r2SCAN predicts that In₂Si₂S₅O in Cm, no. 8 (cell parameters taken from Al₂Si₂S₅O) has a calculated band gap of 1.64 eV.